Simulation summary

TlSe-type InKS2 in I4/mcm, no. 140
functional: PBEsol
formation energy: -0.95 eV per atom